tetragonal Cu2S2Se2SiZn (space group P-4c2, no. 116)
functional: r2SCANh
mean atomic volume: 19.4 Å³ per atom

CsSbS2 (space group C2/c), Sn on Sb's site
functional: derived from HSE06, and from the study of a defect (r2SCAN+rVV10, against HSE06's band edges, with one trapped carrier's self-interaction removed)
distance from the dopant's acceptor transition level to the nearer of the VBM and CBM: 1.23 eV

tetragonal CaCdF6Rb2 (space group P4/mcc, no. 124)
functional: DFT-r2SCAN
modulus of elasticity in shear: 22 GPa
elastic modulus: 58 GPa

triclinic GeSc2Se14Zr5 (space group P1, no. 1)
functional: DFT-r2SCAN
bulk modulus B: 39 GPa

triclinic AgBa11Lu23O48Sr (space group P1, no. 1)
functional: DFT-HSE06
computed energy band gap: 1.53 eV

CsTh2As2P (space group P-3m1), elements: metals
functional: r2SCAN+rVV10
lowest antisite pair formation energy: 4.47 eV

orthorhombic ordered TiGe1.5Si0.5 (space group Pmma, no. 51)
functional: DFT-r2SCAN
calculated density: 6.06 g cm⁻³
ΔE vs. competing phases: 54 meV/atom
cohesive energy of the solid: 4.71 eV atom⁻¹
total DOS at the Fermi energy: 0.24 per eV per atom

triclinic Bi2C2KNa2O13RbSi2 (space group P1, no. 1)
functional: r2SCAN+rVV10
interband spacing to the next-higher band at the electron band edge: 0.45 eV
minimum splitting between the top two valence bands near the VBM: 0.01 eV
effective hole mass m_h* along the direction of smallest mass: 4.25 m₀
magnitude of the exchange splitting of the valence band edge: 0.00 eV
vertical energy spacing from the valence band edge to the next band below: 0.29 eV